With r²SCAN, we obtain for a Ga atom (bonded to 4 O; 2.96 Å from the defect) at interstitial H (charge -1; as H on metal; nearest metals Zn at 1.6 Å, Zn at 1.8 Å, Ga at 2.8 Å, Ga at 3.0 Å and In at 3.1 Å) in a-InGaZnO4 (cooling rate 3 K/ps) (remark: such values missed their lab check; a learned potential made the glass; usually not the lowest form at this charge) a quadrupole coupling C_Q of ⁷¹Ga of 13.3 MHz and a field-gradient asymmetry η of 0.42.